First-principles data

monoclinic Cu2ZrS3 (001) in C2/m, t_film = 12.8 Å by BEEF-vdW -> ionisation energy 4.98 eV